Calculated properties

According to r2SCAN+rVV10 and r2SCAN, Ba2Sr2As2O [I4/mmm] has a mean longitudinal polar phonon of 24 meV.
According to r2SCAN meta-GGA, AgIrS2 [P21/m] has a mean longitudinal polar phonon of 24 meV.
At the r2SCAN meta-GGA level, CaYCuSeS2 [Cmcm] shows a mean longitudinal polar phonon of 33 meV.
According to r2SCAN meta-GGA, scandium tin tantalum oxide (ScSnTaO6) [P42nm] has a mean longitudinal polar phonon of 83 meV.
At the r2SCAN meta-GGA level, SrGe2 [Pnma] shows a mean longitudinal polar phonon of 17 meV.
At the r2SCAN+rVV10 and r2SCAN level, aluminum selenide (AlSe) [P-6m2] shows a mean longitudinal polar phonon of 42 meV.
At the r2SCAN meta-GGA level, strontium niobium oxide (SrNb4O11) [P6322] shows a mean longitudinal polar phonon of 81 meV.
At the r2SCAN+rVV10 and r2SCAN level, Sr4SbAsO [I4mm] shows a mean longitudinal polar phonon of 25 meV.
At the r2SCAN+rVV10 and r2SCAN level, W3Se4S2 [P-6m2] shows a mean longitudinal polar phonon of 32 meV.
According to r2SCAN meta-GGA, potassium tin oxide (K2Sn2O3) [I213] has a mean longitudinal polar phonon of 48 meV.
At the r2SCAN meta-GGA level, orthorhombic Ru2Ge3 shows a mean longitudinal polar phonon of 25 meV.
At the r2SCAN+rVV10 and r2SCAN level, calcium magnesium telluride (Ca4MgTe5) [R-3m] shows a mean longitudinal polar phonon of 28 meV.